{"compound": "m-O2Zr", "system": "chromium substituting for zirconium, charge -2, spin 2, about C1 symmetry, nucleus: Cr with 4 O at 1.98 to 2.12 Å, part of the defect and with the most spin", "method": "HSE06", "remark": "transition-metal guests' couplings missed their lab check; the orbital term is left out, and may be large", "smallest-magnitude principal HFCC A_ii(⁵³Cr) [MHz]": 5.53, "intermediate-magnitude principal value of the ⁵³Cr hyperfine tensor [MHz]": 19.3, "largest-magnitude principal value of the ⁵³Cr hyperfine tensor [MHz]": 22.8, "core spin-polarisation contribution to the ⁵³Cr Fermi contact term [MHz]": 51.8}